VSrSb2 [I4/mmm], +0.5% isotropic strain within the (110) plane by MACE-MPA-0 (machine-learned potential) -> strain energy per atom 0.388 meV/atom, mean in-plane normal stress in the tension-positive convention 0.441 GPa